First-principles data

Task: estimate the r2SCAN on a learned potential's paths result for vacancy-mediated titanium self-diffusion in hcp titanium (path: the easiest that leads in all three directions).
Answer: 3D migration barrier 0.66 eV